Calculations on the reaction Mg(C5H5)2(g) → MgC5H5* + C5H5* (dissociative adsorption; MgC5H5 goes to the N atom and C5H5 to the Al atom) at two top atoms that face each other across a trough (bare Al and bare N) on clean (11-20)-oriented AlN surface (1.07 nm² simulation cell) with r²SCAN+rVV10 (remark: not checked against measurements; crowded by its periodic images) yield an adsorption energy before reaction (negative if bound) of -1.98 eV.
Calculations on the first intermediate in the aqueous cleavage of the Si-O bond of SiF3-OSiH3 (a cluster model of SiO2) by water (2 further explicit waters, in pure water, associative path; at this point: adduct) with B3LYP-D4/C-PCM yield a Si-O distance (bond to the leaving group) of 1.646 Å.
Calculations on a Ge dangling bond (backed by two Si and one Ge) with added NH2 near the interface of SiO2 on relaxed Si0.5Ge0.5(001) (located in Si0.5Ge0.5, interface 1 at a distance of 0.9 Å) with hybrid DFT (HSE06) (remark: one site in one model) yield a net spin moment (charge state 0) of 0.00 μB.
Calculations on Bi substituting for Zr in m-ZrO2 (charge 0, spin 1/2, about C1 symmetry, nucleus: Zr with 7 O at 2.05 to 2.28 Å, 3.95 Å from the atom with the most spin) with hybrid DFT (HSE06) (remark: this charge is never the stable one; the isotropic part is numerically unsure by about 3 MHz; the isotropic part lacks core polarization) yield a principal ⁹¹Zr hyperfine value (smallest in size) of -2.66 MHz, a principal ⁹¹Zr hyperfine value (middle in size) of -3.04 MHz and a principal ⁹¹Zr hyperfine value (largest in size) of -6.87 MHz.
Calculations on an O atom (bonded to 1 In and 2 Ga; 3.15 Å from the defect) at an O vacancy holding one H (charge +1; as H on metal; the missing O was bonded to 1 In, 1 Ga and 1 Zn; nearest metals Zn at 2.0 Å, Ga at 2.0 Å, In at 2.9 Å, Ga at 3.1 Å and Ga at 3.2 Å) in a-InGaZnO (In:Ga:Zn = 1:2:1) with DFT (r2SCAN) (remark: such values missed their lab check; a learned potential made the glass) yield a quadrupole coupling C_Q of ¹⁷O of 6.48 MHz and a field-gradient asymmetry η of 0.13.
With r²SCAN+rVV10 with HSE06 band edges, we obtain for the Fe interstitial in 2H-MoSe2 (remark: a lower state may be missing) a zero phonon line (hole capture at charge 0) of 0.94 eV, a relaxation energy (hole capture at charge 0) of 0.12 eV, a mean phonon energy (hole capture at charge 0) of 27 meV, a lower bound on the Huang Rhys factor (hole capture at charge 0) of 4.6, a classical barrier to nonradiative capture (hole capture at charge 0) of 1.34 eV and an emission width at 300 K (hole capture at charge 0) of 0.20 eV.
Calculations on a-Ru45Ta30N25 (generated by melt quenching) with DFT-PBEsol (remark: a learned potential made the glass) yield a typical distance from N to the nearest N of 2.69 Å, a typical distance from N to the nearest Ta of 2.06 Å, a typical distance from N to the nearest Ru of 2.09 Å, a typical distance from Ta to the nearest Ta of 3.01 Å, a typical distance from Ta to the nearest Ru of 2.62 Å and a typical distance from Ru to the nearest Ru of 2.55 Å.
With LAK on r²SCAN geometries, we obtain for an O atom (bonded to 1 In and 2 Ga; 2.92 Å from the defect) at an O vacancy (charge +2; the missing O was bonded to 2 In and 1 Ga; nearest metals Ga at 2.2 Å, In at 2.5 Å, Ga at 2.5 Å, In at 2.9 Å and In at 3.5 Å) in amorphous In-Ga-O with In:Ga = 1:2 (remark: such values missed their lab check; a learned potential made the glass) a quadrupole coupling C_Q of ¹⁷O of 5.51 MHz.
Calculations on IrCl3 + HN(CH3)2 → Ir(N(CH3)2)Cl2 + HCl (protonolysis, gas phase) with transition-state theory with Eckart tunneling on CCSD(T)//ωB97X-D3(BJ) (remark: the same calculation in ωB97M-V missed its lab check on rates; needs a change of spin, so may be far slower; overstated, as the saddle lies below the reactants; the pair may be trapped as a complex; strong spin-orbit coupling is left out; its basis overbinds saddles with such heavy atoms, so the barrier is probably too low) yield a log10 of the rate constant in cm³ molecule⁻¹ s⁻¹ (100 °C, triplet path, high-pressure limit) of -11.0, a log10 of the rate constant in cm³ molecule⁻¹ s⁻¹ (200 °C, triplet path, high-pressure limit) of -11.8, a log10 of the rate constant in cm³ molecule⁻¹ s⁻¹ (300 °C, triplet path, high-pressure limit) of -12.2 and a log10 of the rate constant in cm³ molecule⁻¹ s⁻¹ (400 °C, triplet path, high-pressure limit) of -12.4.
With DFT (r2SCAN), we obtain for a missing O atom next to Y substituting for La in hexagonal La2O3 (charge +2, on the O site with 4 La at 2.37 to 2.45 Å, atom: O with 1 Y at 2.39 Å and 5 La at 2.67 to 3.03 Å, 2.4 Å from the defect) a Bader charge of O (ground state) of -1.45 e and a change in the Bader charge of O (from the perfect crystal) of -0.01 e.
With ωB97M-V//ωB97X-D3(BJ), we obtain for the gas-phase ion-pair formation e⁻ + YCp2(SH) → YCp2⁺ + SH⁻ + e⁻ (remark: not checked against measurements) a thermochemical threshold energy at 0 K of 6.74 eV.
With rev-vdW-DF2 on r²SCAN+rVV10 geometries, we obtain for the reaction Si-O + H2S → Si-SH + H-O of one molecule with one Si-O bond in borophosphosilicate glass with a 3:2:14 molar ratio of boron to phosphorus to silicon (model composition Si28B6P4O75) (lowest identified by screening such bonds) (remark: barely checked against measurements; the glass is a bond-switching model; probably about 0.2 eV too low, to judge by coupled cluster on molecules; includes a lasting rearrangement of the glass) a transition-state energy (relative to the free gas and the empty glass) of 0.88 eV.